First-principles data

## Mg₂PbMnO₆ (#146)
DD-RSH-CAM results
highest spin moment of any atom: 3.305 μ_B

## (101) Rh₄CoAl₅ surface (#123), t_film = 11.6 Å
r2SCAN+rVV10 results
highest spin moment of any atom: 0.938 μ_B

## MnFe5Ni4 (P4mm), (110) surface, 3.4 Å film
HSE06 results
highest spin moment of any atom: 4.214 μ_B

## (010) PbFe₂HfO₆ surface (#31), t_film = 11.1 Å
r2SCAN+rVV10 results
remark: not the ground state
highest spin moment of any atom: 4.035 μ_B